Simulation summary

Sr2Zn2(SO4)3S (space group P-1), no spin / DFT (r2SCAN) / volumetric mass density 3.64 g/cm3 / cohesive energy 4.59 eV atom⁻¹
BaCuTeF (space group P4/nmm) / DFT (r2SCAN) / volumetric mass density 6.27 g/cm3 / energy relative to competing phases -10 meV/atom / cohesive energy 4.41 eV atom⁻¹